| Compound | Space group | System | Functional | Remark | Surface energy [J/m2] |
|---|---|---|---|---|---|
| Ag9SrZn2 | I41/amd | (1 0 0) surface | DFT-PBEsol | - | 1.00 |
| Ge4Sc5 | Pnma | (1 0 1) surface | r2SCAN+rVV10 | - | 1.46 |
| CaO4Y | Cm | (1 1 -1) surface | DFT (r2SCAN) | may be polar | 0.73 |
| MnZrI6 | P-31c | (2-1-14) surface | r2SCAN+rVV10 | - | 0.21 |
| C2LaO6Tl | C2/c | (1 0 -1) surface | r2SCAN+rVV10 | perhaps lowered by a distortion | 0.44 |
| BiIn | P4/nmm | (1 0 2) surface | r2SCAN+rVV10 | - | 0.44 |
| As4Te4 | P21/c | (041) surface | r2SCAN+rVV10 | - | 0.22 |
| AlSbTeZn | P3m1 | (11-20) surface | r2SCAN+rVV10 | - | 0.61 |